DFT results

crystal, space group, case, method, result
TiGeO4, "P2/c, no. 13", -, r2SCAN, enthalpy of formation -2.54 eV per atom
CdZnS2, "R32, no. 155", (0001) surface, r2SCAN+rVV10, surface energy per unit area 0.35 J m-2
alpha-Na2S2, P-62m, -, r2SCAN+rVV10, K0 32 GPa
Na4YSb3Te8, "P4332, no. 212", -, r2SCAN, magnetic moment per atom 0.00 μB per atom